Simulation summary

According to r2SCAN+rVV10, nickel cluster (n = 4) on a bare TaN(100) substrate in the distorted cubic phase (putative global minimum, unreacted with the surface) (remark: this method missed its lab check; a much lower form may have been missed; the slab's magnetism may be an artefact; a soft, vacancy-free slab, unlike the real crystal; the flat form isn't level) has an energy per atom to break the cluster up completely into isolated adatoms on the surface of 0.62 eV, an E_detach (one atom to an isolated adatom) of 0.76 eV, a per-atom energy with the bulk metal as zero of 1.06 eV, a per-atom atomisation energy of the adsorbed cluster into gas-phase atoms, leaving the clean slab of 3.79 eV and an energy required to break up into separate 2- and 2-atom clusters on the surface of 0.45 eV. According to binary-encounter-Bethe (BEB) theory on Hartree-Fock orbitals with an ωB97M-V threshold, gaseous CoCl2(OMe2) (name: dichloro(dimethyl ether)cobalt) (remark: not checked against measurements; Hartree-Fock's electronic state may differ from DFT's) has a peak electron-impact total ionization cross section (TICS) of 15.8 Å² and an electron ionization (EI) cross-section peak energy of 80 eV. According to r²SCAN, the recoil ejection of F from the surface of monoclinic HfO2(-111) after fluorination to a coverage of 18.3 F/nm² (momentum imparted along the outward normal to F lying 0.78 Å below the uppermost atom and held to the surface by 2 F-Hf bonds, 1.31 nm² surface cell at 0 K) has a mean length of its F-Hf bonds to the surface (before the kick) of 2.18 Å, a pre-recoil Bader charge Q_B of the F that receives the kick of -0.70 e and a mean partial charge from Bader analysis on the hafnium attached to it before momentum transfer of 2.71 e. At the r2SCAN on HSE06 geometries level, a vacancy–O defect pair (Va_Si–O_C) in 4H-SiC (4H crystal, complex on hexagonal (h) carbon and cubic (k) silicon sites, Q = -1, electron spin 1/2, roughly C1 geometry) shows a total carbon spin population of 0.95 electrons, a total oxygen spin population of 0.00 electrons and a total silicon spin population of 0.04 electrons. According to GGA-PBEsol, a H interstitial in diamond-cubic Ge (q = -1) (remark: from a small supercell, whose images affect the defect strongly; the host's gap nearly or wholly closes in this functional; sensitive to a small gap between the defect's levels) has an on-site force constant of H along the softest direction of 1.6 eV/Å², a middle eigenvalue of the on-site force-constant matrix of H of 1.6 eV/Å² and a H self-force constant along the stiffest principal axis of 6.3 eV/Å². According to r2SCAN+rVV10, the reaction GaCH3(g) → GaCH3* (adsorption of a growth species) on clean Si(001)-2×1, with its top layer of As (slab area 2.36 nm² per cell) (remark: not checked against measurements; a bond of the slab itself opens) has an adsorption energy (negative if bound) of -2.35 eV. At the RPBE//r2SCAN+rVV10 level, the etch step (*N)3SiF + HF(g) + H2O(g) → (*N)2SiF2 + *NH + H2O(g) (HF breaking the Si-N back bond, with H2O as the proton's relay) on amorphous Si3N4 with 4.3 NH2 and 4.3 NH per nm² (at the Si that starts bonded to F at 1.61, N at 1.74, N at 1.74 and N at 1.75 Å, whose 1.74 Å bond breaks, 1.16 nm² cell) (remark: r2SCAN+rVV10 missed its lab check on barriers; a lower path may exist; its edge-sharing tetrahedra may be unusually reactive; one patch of a glass that a learned potential made; one site of one small amorphous model; the surface is metastable, as it has a lower form) shows a forward barrier from the adsorbed state of 1.96 eV, a transition-state energy minus the sum of the isolated reactant energies of 1.37 eV and a reverse activation energy relative to the adsorbed products of 2.24 eV. According to r²SCAN, an O atom (bonded to 2 In and 2 Zn; 3.83 Å from the defect) at an O vacancy (charge +2; the missing O was bonded to 2 In and 2 Zn; nearest metals In at 2.2 Å, Zn at 2.3 Å, Zn at 2.4 Å, In at 2.6 Å and Zn at 3.4 Å) in amorphous In-Zn oxide (In:Zn = 1:2) (remark: such values missed their lab check; a learned potential made the glass; includes a lasting rearrangement of the glass; the sign means little, as η is near 1) has a nuclear quadrupole coupling constant C_Q of ¹⁷O of -4.02 MHz and an EFG asymmetry parameter η of 1. According to r2SCAN on rescaled PBEsol geometries, a free-standing 2.96 nm thick (100) film of CoAl (Pm-3m, No. 221) (21 atomic planes, both outermost planes Al, [010] transport at 300 K) (remark: not checked against measurements; a lower magnetic state may have been missed) has a G_ball/W of 17.5 G₀/nm, a ballistic electrical conductance divided by cross-section area of 0.458 ×10¹⁵ S/m², an area-normalized ballistic conductance relative to bulk of 1.10, a bulk-normalized conductivity (CRTA, same τ as bulk) of 1.12 and a G↑/(G↑ + G↓) in the ballistic limit (↑ = majority spin) of 70 %. At the RPBE on r2SCAN geometries level, W migration by the vacancy mechanism in ZrB2 (P6/mmm) (on Zr's site, paired with a vacancy of Zr) (remark: not checked against measurements; activation energies built on it missed their lab check) shows a migration energy in the (001) plane of 6.59 eV, an upper bound on the barrier to 3D long-range migration, E_m of 8.06 eV and a highest transition-state energy among the impurity hops, referenced to the ground-state impurity–vacancy complex of 6.59 eV. At the HISS level, a H–vacancy defect pair (H_i–Va_Ga) in wurtzite GaN (total magnetic moment 1 μB for q = -1 and 0 μB for q = -2) shows a ΔQ (-1/-2) of 1.80 amu^½ Å and a max. atomic displacement, -1/-2 of 0.11 Å. At the PBE0-D3(BJ) level, the gas-phase reaction GaH2(NMe2) → GaH3 + MeN=CH2 shows an imaginary frequency of the transition state (absolute value) of 665 1/cm, a d(C-H) of the breaking bond in the transition state of 1.718 Å, a d(Ga-N) of the breaking bond in the transition state of 2.072 Å and a forming Ga-H bond length in the transition state of 1.696 Å. According to RPBE, the CsCl-type NiAl(110) / 4 atomic planes of bcc Ta(110) / CsCl-type NiAl(110) junction (listed from the bottom up, matched at 4:6:4 surface cells, each crystal's close-packed rows turned from the last one's by 16° then 16°) (remark: the same calculation in r2SCAN missed its lab check; an idealized interface) has an adhesion energy W_ad between the Ta film and the top NiAl of 3.24 J m⁻². According to LAK on r2SCAN geometries, an O atom (bonded to 2 Ga and 1 Zn at 1.82 to 2.10 Å) in amorphous InGaZnO4 of low density (4.75 g/cm³) (defect-free, quenched sample 8) (remark: such values missed their lab check; a learned potential made the glass) has a nuclear quadrupole coupling constant C_Q of ¹⁷O of 4.65 MHz. At the scalar-relativistic ωB97M-V level, an isolated pair of neutral B and Ge atoms (lowest electronic state found, head-on collision, by centre-of-mass energy) (remark: not checked against measurements) shows a r_min at 1 eV of 1.479 Å, a r_min at 3 eV of 1.392 Å, a r_min at 10 eV of 1.223 Å, a r_min at 30 eV of 0.993 Å, a r_min at 100 eV of 0.727 Å and a r_min at 300 eV of 0.527 Å. According to transition-state theory on ωB97M-V//r2SCAN+rVV10, the reaction C4H4N* + H* → pyrrole at a full inhibitor layer of pyrrole (bound by pyrrole + OH* → C4H4N* + H2O; 2.7 per nm²) on amorphous Al2O3 with 7.2 OH/nm² (simulation cell cross-section 1.11 nm²) (remark: r2SCAN+rVV10 missed its lab check on layers' densities and losses; one patch of a glass that a learned potential made; the slab has a lower form) has a log10 of the net rate per site in s⁻¹ at 150 °C, for this reaction in the absence of competing ones of 5.9, a log10 of the net rate per site in s⁻¹ at 250 °C, for this reaction in the absence of competing ones of 7.3, a log10 of the net rate per site in s⁻¹ at 350 °C, for this reaction in the absence of competing ones of 8.2 and a log10 of the net rate per site in s⁻¹ at 450 °C, for this reaction in the absence of competing ones of 8.9. At the transition-state theory on rev-vdW-DF2//r2SCAN+rVV10 level, the etch step (*O)3SiCl + HF(g) + NH3(g) → (*O)3SiF + HCl(g) + NH3(g) (HF replacing Cl, with NH3 as the proton's relay) on α-cristobalite SiO2(101) surface with a coverage of 4.9 Cl/nm² (supercell cross-section 1.63 nm²) (remark: r2SCAN+rVV10 missed its lab check on barriers; the products lie above the transition state) shows a log10 k (k in s⁻¹, reaction from the adsorbed state, 25 °C) of 5.6, a log10 k (k in s⁻¹, reaction from the adsorbed state, 250 °C) of 7.7 and a log10 k (k in s⁻¹, reaction from the adsorbed state, 600 °C) of 8.9. At the HSE06 on r2SCAN+rVV10 geometries level, the α-PbO2 phase of TiO2 with 4 cerium in place of titanium per 8 formula units (space group P1, single quasi-random configuration, relaxed stress-free cell) (remark: not checked against measurements; the α-PbO2-type cell is probably only metastable; the α-PbO2-type cell is partly reconstructed; the α-PbO2-type cell's phonons weren't tested) shows a computed E_gap of 3.4 eV. At the r2SCAN-D4//ωB97X-D3(BJ) level, the gas-phase dissociative ionization e⁻ + Zn(SMe)2 → Zn(SMe)⁺ + SMe + 2 e⁻ (remark: not checked against measurements) shows a thermochemical threshold at 0 K of 11.11 eV. According to RPBE//r2SCAN+rVV10, the etch step *AlF2 + HF(g) → *AlF2-F + H (on 1 N) (HF splitting its H-F bond) on AlN(0001), with three F for every four top Al atoms (supercell cross-section 1.00 nm²) (remark: not checked against measurements; other bonds change too; the polar slab has an unscreened field; the product isn't quite the equation's) has an energy change on forming the product from the separated reactants of -0.45 eV. At the ωB97X-D3(BJ) level, gaseous W(OSiH2OSiH2OSiH2F)F5 shows a dipole moment of 3.27 D. According to r2SCAN+rVV10, Ti-doped polar orthorhombic Hf0.5Zr0.5O2 (Pca2₁) with Ti on 6.25% of cation sites ((111) epitaxial film, biaxial strain of -2%, alloy modelled by one Hf15Zr15Ti2O64 SQS, spatially uniform switching by oxygen transit through the metal planes, via Pbcm) has a mean anion travel with respect to the cation sublattice of 0.655 Å and a path-averaged effective charge of an anion of -2.03 e. According to r²SCAN, a one-layer-thick CuInP2S6 sheet with a CuInP2S6-type crystal structure (P_up state at a biaxial strain of +2%, relaxed from a polar geometry) (remark: not checked against measurements) has a lattice constant a of 6.237 Å, a thickness between the outermost atomic planes of 3.34 Å, an out-of-plane dipole moment per unit area P_2D (positive upward) of 4.550 pC/m, a V(top vacuum) − V(bottom vacuum) of 0.514 V and a mean in-plane 2D stress (positive if tensile) of 1.68 N/m. At the transition-state theory with Eckart tunneling on ωB97M-V//ωB97X-D3(BJ) (ωB97X-V for some structures) level, the gas-phase reaction MoOF4 + SiH3NHSiH3 → MoO(N(SiH3)2)F3 + HF (second reactant: a molecular model of an imide bridge; surface modeled: silicon nitride) (remark: not checked against measurements) shows a log10(k_∞/k_coll) at 100 °C of -12.2, a log10(k_∞/k_coll) at 200 °C of -10.9, a log10(k_∞/k_coll) at 300 °C of -10.0 and a log10(k_∞/k_coll) at 400 °C of -9.4.